Simulation summary

At the ωB97M-V/C-PCM//B3LYP-D4 level, the aqueous reaction HF + H15FOSi10 (SMILES O[Si]1(F)[SiH]2[SiH2][SiH]3[SiH2][SiH]([SiH2]2)[SiH2][SiH]1[SiH2]3) → H16F2OSi10 (SMILES O[Si](F)(F)[SiH]1[SiH2][SiH]2[SiH2][SiH2][SiH2][SiH]([SiH2]2)[SiH2]1) (undissociated molecules at 1 mol/L in pure water, no explicit solvent) (remark: checked against only a few measurements) shows a reaction free energy at 25 °C of -110.9 kJ/mol.